crystal & space group & case & method & remark & result \\
\hline
Na2PdC2 & P-3m1 & (0001) in-plane biaxial strain of -2% & GLLB-SC & doubtful & harmonic average of the effective mass of holes over crystal directions 0.820 m_0 \\
ordered LiTa0.5Nb0.5O3 & R3 & (0001) in-plane biaxial strain of +1.6% & PBEsol & - & harmonic average of the effective mass of holes over crystal directions 2.143 m_0; strain energy per atom 3.169 meV/atom; average in-plane stress (tensile positive) 3.422 GPa \\
ordered Hf0.5Zr0.5S2 & P2/m & (100) in-plane biaxial strain of +2% & WC & - & harmonic average of the effective mass of holes over crystal directions 0.652 m_0 \\
Ge2SiN4 & R3m & - & PBE & - & harmonic average of the effective mass of holes over crystal directions 0.691 m_0 \\
BaSrTiPbO6 & F-43m & - & r2SCAN & - & harmonic average of the effective mass of holes over crystal directions 1.161 m_0 \\
tantala & Cmmm & (100) in-plane biaxial strain of +2% & PBEsol & doubtful & harmonic average of the effective mass of holes over crystal directions 2.289 m_0 \\
CsSb4F13 & I-4 & - & PBEsol & - & harmonic average of the effective mass of holes over crystal directions 8.142 m_0; shear modulus (VRH average) 7.99 GPa; E_Hill 21.01 GPa; C11 27.88 GPa; C12 10.18 GPa \\
CdMnO3 & I4/mcm & - & PBEsol & doubtful: the gap is so narrow that the bands may be inverted & harmonic average of the effective mass of holes over crystal directions 2.217 m_0 \\